According to r²SCAN, an In atom (with a share of the trapped electrons; neighbours O at 2.15, 2.16, 2.21, 2.34 and 2.50 Å; nearest metal In at 3.04 Å; 3.4 Å from the defect) at an O vacancy holding one H (charge -1; as H on metal; the missing O was bonded to 1 In, 1 Ga and 1 Zn; nearest metals Ga at 1.8 Å, Zn at 2.1 Å, In at 2.3 Å, Zn at 2.9 Å and Zn at 3.2 Å) in low-density a-InGaZnO₄ model with ρ = 5.24 g·cm⁻³ (remark: such values missed their lab check, which had only other elements; a learned potential made the glass; it may ionize in a larger cell; metals trap two of the electrons, and in HSE06 such forms are almost never as stable as charge +1; the sign means little, as η is near 1) has a ¹¹⁵In NQCC (C_Q) of 162 MHz and a η (EFG) of 0.91.